interstitial F at the Σ3 (112)[1-10] symmetric tilt grain boundary in fluorite CoSi2, segregant areal density 0.96 nm^-2 by PBEsol (remark: not checked against measurements) => segregation energy from the same sort of site in bulk CoSi2 (negative if bound) at the most stable site -1.44 eV